Calculated properties

Compound	System	Functional	Remark	Result
Si(110), with one H on each top Si atom	etch step (*Si)(*SiH)SiF2 + HF(g) → (*SiH)SiF3 + *SiH (HF breaking the Si-Si back bond; once the site has reacted with 1 HF), 1.25 nm² cell	HSE06-D3(BJ)//r2SCAN+rVV10 with a CCSD(T) cluster correction	r2SCAN+rVV10 missed its lab check on barriers; a higher saddle may lie on the way	activation barrier (from the adsorbed state) 1.56 eV; transition-state energy (relative to the separated reactants) 1.33 eV; reverse barrier 3.36 eV
OH-covered a-SiO2 with 4.1 OH nm⁻²	reaction O-SiPh(OMe)2* + H2O → O-SiPh(OH)(OMe)* + MeOH (co-reactant's ligand exchange; following O-H* + SiPh(OMe)3 → O-SiPh(OMe)2* + MeOH; the grafted Si is bonded to one O of the surface), 1.45 nm² cell	ωB97M-V//r2SCAN+rVV10	r2SCAN+rVV10 missed its lab check on barriers; a higher saddle may lie on the way; one patch of a glass that a learned potential made	activation barrier (from the adsorbed state) 1.24 eV; transition-state energy (relative to the separated reactants) 0.66 eV; reverse barrier (from the adsorbed products) 0.84 eV
amorphous Si3N4 with 4.3 NH2 and 4.3 NH per 100 Å² of surface	reaction C2H2N3* + H* → triazole at a full inhibitor layer of 1,2,4-triazole (bound by triazole + NH2* → C2H2N3* + NH3; 3.4 per nm²), 1.16 nm² cell	optB88-vdW//r2SCAN+rVV10	r2SCAN+rVV10 missed its lab check on layers' densities and losses; a higher saddle may lie on the way; its edge-sharing tetrahedra may be unusually reactive; one patch of a glass that a learned potential made; the slab has a lower form	activation barrier 1.72 eV
otherwise clean 2×1-reconstructed Si0.5Ge0.5(001)	reaction H* + H* → H2(g) (recombinative desorption) at the two atoms of one dimer (Si-H and Si-H), 2.46 nm² cell	rev-vdW-DF2//r2SCAN+rVV10	r2SCAN+rVV10 missed its lab check on barriers; one random arrangement of the alloy	activation barrier 2.29 eV; reverse barrier (from the adsorbed products) 0.63 eV